First-principles data

Compound & Space group & Theory & Computed smallest direct gap from G0W0 with spin-orbit coupling [eV] & Computed difference between the direct and fundamental band gaps (G0W0+SOC) [eV] \\
\hline
SrGa2AsH2 & Cm & G0W0 from r2SCAN (with r2SCAN's spin-orbit coupling added) & 1.59 & 0.00 \\
Sr3Ga2N4 & C2/c & G0W0 from r2SCAN (with r2SCAN's spin-orbit coupling added) & 2.95 & 0.00 \\
lithium orthogermanate & Cmcm & G0W0 from r2SCAN (with r2SCAN's spin-orbit coupling added) & 7.69 & 0.00 \\
alpha-gallium orthophosphate & P3_121 & G0W0 from r2SCAN (with r2SCAN's spin-orbit coupling added) & 8.44 & 0.14 \\